Calculated properties

Gd2BiO2 [I4/mmm], -2% biaxial strain in the (001) plane
functional: GGA-PBEsol
magnetic moment: 2.8 μB per atom